DFT results

1. a free-standing (110) film of 4 cation layers cut from rutile (P42/mnm) TiO2, 2×1 cell, with 2 × (O replaced by NH) on each face per 38 Å² cell: r2SCAN+rVV10 (remark: not checked against measurements) surface stress along the 5.90 Å cell edge (tensile positive) -0.06 N/m, diagonal component of the surface stress tensor perpendicular to the 5.90 Å lattice vector (tension taken as positive) 1.60 N/m, unsigned shear surface stress along the cell's 5.90 Å side 0.01 N/m